DFT results

At the r2SCAN+rVV10 level, the (110) surface plane of orthorhombic C$_{13}$H$_9$MnNO$_5$ (#74) (top layer 3 H (out of C$_2$H$_3$), then O, 2 C (out of 3 C), CONH, H, 3 C, C$_2$H$_2$ (out of C$_2$H$_3$) and C and, on the other side, top layer H (out of C$_2$H$_3$), then O, H, C (out of 3 C), 2 C (out of C$_2$H$_3$) and C) shows an averaged surface energy E$_{surf}$ of 0.25 J m-2 and an azimuthally averaged mean surface stress (tensile > 0) of 0.3 N/m.